{"formula": "ordered InP0.75Sb0.25", "sg": "Pmm2, orthorhombic", "case": "neutral antimony vacancy, 32-atom host supercell, chemical potentials taken from the elemental phases", "xc": "PET-OMat-S (machine-learned potential)", "defect formation enthalpy ΔHf [eV]": 1.43}
{"formula": "InGa6AsSb6", "sg": "P1, triclinic", "case": "neutral antimony vacancy (site 2 of 6), 42-atom host supercell, chemical potentials taken from the elemental phases", "xc": "DFT-PBEsol", "defect formation enthalpy ΔHf [eV]": 1.98}
{"formula": "ZrTi2N4", "sg": "Cmcm, orthorhombic", "xc": "optB88-vdW", "density of electronic states g(E) within roughly 0.4 eV on either side of the Fermi level [states/eV per atom]": 0.097}
{"formula": "CaMgAl4", "sg": "F-43m", "case": "Cd substituting for Al, 25% Cd", "xc": "r2SCAN+rVV10", "density of electronic states g(E) within roughly 0.4 eV on either side of the Fermi level [states/eV per atom]": 0.485}
{"formula": "L12 Au3Cu", "case": "substitutional arsenic on the gold site, 1-in-24 replacement", "xc": "DFT-HSE06", "remark": "doubtful", "density of electronic states g(E) within roughly 0.4 eV on either side of the Fermi level [states/eV per atom]": 0.271}
{"formula": "CsH", "sg": "P-6m2", "case": "neutral H vacancy, 36-atom cell", "xc": "MGGAC", "calculated maximum bandgap in the neighbourhood of the Fermi energy [eV]": 2.248, "calculated occupied-unoccupied gap [eV]": 1.226, "experimental value": "CsH (Fm-3m): band gap 4.4 eV (at zero pressure)"}
{"formula": "Ti2Pt9Ge", "sg": "P4/mmm", "case": "neutral O interstitial, 24-atom cell", "xc": "DFT-HSE06", "density of electronic states g(E) within roughly 0.4 eV on either side of the Fermi level [states/eV per atom]": 0.392}
{"formula": "SrPt2CuSi2", "sg": "P-3m1", "case": "(10-10) surface, 14.4 Å film", "xc": "DFT-r2SCAN", "density of electronic states g(E) within roughly 0.2 eV on either side of the Fermi level [states/eV per atom]": 0.430}
{"formula": "LaPdAg2In4", "sg": "R-3m, rhombohedral", "xc": "TM", "density of electronic states g(E) within roughly 0.4 eV on either side of the Fermi level [states/eV per atom]": 0.422}
{"formula": "Bi2Sb2S3Se3", "case": "neutral sulfur on the bismuth site (3-fold site) in a sheet, 30-atom supercell", "xc": "DFT-r2SCAN", "remark": "doubtful", "ionisation energy [eV]": 5.78}
{"formula": "Fe3CoPt4", "sg": "P4/mmm", "case": "(110) surface, 3.8 Å film", "xc": "WC", "remark": "doubtful: it includes the strain energy of another functional's geometry", "specific surface energy [J/m²]": 2.70}
{"formula": "TiVO4", "sg": "Pmma", "xc": "DFT-r2SCAN", "formation energy per atom [eV per atom]": -2.95}